formula  symmetry  case  method  result
Sc<sub>4</sub>PSeS<sub>2</sub>  P2/m  -2% biaxial strain in the (100) plane  DFT-r2SCAN  largest Se–ligand distance in the first coordination shell 2.718 Å; ε<sub>zz</sub> (z normal to the (100) plane) 1.813 %
Cu<sub>4</sub>HfZrSe<sub>6</sub>  Pm  +1.6% uniaxial strain along [010]  r2SCAN+D3(BJ)  largest Se–ligand distance in the first coordination shell 2.807 Å; average strain perpendicular to the loading direction -0.485 %
Pb<sub>4</sub>Sn<sub>2</sub>S<sub>3</sub>Se<sub>3</sub>  Cm  -1.5% biaxial strain in the (100) plane  DFT-HSE06  largest Se–ligand distance in the first coordination shell 3.248 Å; ε<sub>zz</sub> (z normal to the (100) plane) 1.595 %
SeS  P1  at 1.5 GPa  HSE06+D3  largest Se–ligand distance in the first coordination shell 2.355 Å; relative change in volume ΔV/V<sub>0</sub> -13.76 %
antimonselite (antimony selenide)  -  -  HSE06+D3  largest Se–ligand distance in the first coordination shell 2.786 Å
HfTaSeTe3  Pm  +1% biaxial strain in the (001) plane  r2SCAN+rVV10  largest Se–ligand distance in the first coordination shell 2.652 Å; ε<sub>zz</sub> (z normal to the (001) plane) -0.648 %
HfZr<sub>3</sub>Se<sub>12</sub>  Cm  +1.5% uniaxial strain along [010]  HSE06+D3  largest Se–ligand distance in the first coordination shell 2.874 Å; average strain perpendicular to the loading direction -0.328 %
indium monoselenide  C2/m  +2% uniaxial strain along [100]  HSE06+D3  largest Se–ligand distance in the first coordination shell 2.680 Å; average strain perpendicular to the loading direction -1.857 %
K<sub>2</sub>SnSeTe  P2<sub>1</sub>/m  +0.75% uniaxial strain along [010]  DFT-HSE06  largest Se–ligand distance in the first coordination shell 2.580 Å; average strain perpendicular to the loading direction -0.157 %
SiMnSe4  C2/m  +1% biaxial strain in the (100) plane  rVV10  largest Se–ligand distance in the first coordination shell 2.520 Å; ε<sub>zz</sub> (z normal to the (100) plane) -1.319 %
Cd<sub>3</sub>Zn<sub>2</sub>Se<sub>3</sub>Te<sub>2</sub>  Cm  -2.25% uniaxial strain along [100]  DFT-r2SCAN  largest Se–ligand distance in the first coordination shell 2.683 Å; average strain perpendicular to the loading direction 0.724 %
Ge7Se6Te  C2/m  at 1.5 GPa  DFT-r2SCAN  largest Se–ligand distance in the first coordination shell 2.871 Å; relative change in volume ΔV/V<sub>0</sub> -2.446 %
Sn<sub>4</sub>SeS<sub>3</sub>  Pm  -1.2% biaxial strain in the (010) plane  DFT-HSE06  largest Se–ligand distance in the first coordination shell 3.274 Å
ZnInGaSe<sub>3</sub>Te  P1  -  DFT-HSE06  largest Se–ligand distance in the first coordination shell 2.615 Å
K₂Cd₂STeSe  Cm, no. 8  +0.75% equibiaxial strain in (001)  DFT-HSE06  largest Se–ligand distance in the first coordination shell 2.749 Å; ε<sub>zz</sub> (z normal to the (001) plane) -0.661 %
Pb<sub>6</sub>S<sub>5</sub>Se  C2/m  -0.8% uniaxial strain along [100]  DFT-HSE06  largest Se–ligand distance in the first coordination shell 3.051 Å; average strain perpendicular to the loading direction 0.249 %
Sb<sub>4</sub>SSe<sub>5</sub>  C2/m  -1.2% biaxial strain in the (001) plane  DFT-r2SCAN  largest Se–ligand distance in the first coordination shell 3.470 Å; ε<sub>zz</sub> (z normal to the (001) plane) 0.960 %
Pb<sub>2</sub>Sn<sub>2</sub>SeS<sub>3</sub>  Cmmm  -  DFT-r2SCAN  largest Se–ligand distance in the first coordination shell 3.020 Å
Mg2HgZnSe3S  Cm  at 1.5 GPa  DFT-HSE06  largest Se–ligand distance in the first coordination shell 2.663 Å; relative change in volume ΔV/V<sub>0</sub> -2.556 %
Zn₃SSeTe  #44  +3% uniaxial strain parallel to [010]  DFT-r2SCAN  largest Se–ligand distance in the first coordination shell 2.485 Å; average strain perpendicular to the loading direction -0.877 %
In<sub>3</sub>GaSe<sub>3</sub>S  Cm  -2% biaxial strain in the (100) plane  HSE06+D3  largest Se–ligand distance in the first coordination shell 2.626 Å; ε<sub>zz</sub> (z normal to the (100) plane) 1.269 %
C<sub>10</sub>H<sub>6</sub>Se<sub>2</sub>  P-1  -  HSE06+D3  largest Se–ligand distance in the first coordination shell 1.880 Å
Mg<sub>4</sub>SSe<sub>3</sub>  Amm2  +3.6% biaxial strain in the (001) plane  DFT-HSE06  largest Se–ligand distance in the first coordination shell 2.598 Å; ε<sub>zz</sub> (z normal to the (001) plane) -5.338 %
Ga<sub>2</sub>TeSe<sub>2</sub>  P1  -  DFT-r2SCAN  largest Se–ligand distance in the first coordination shell 2.484 Å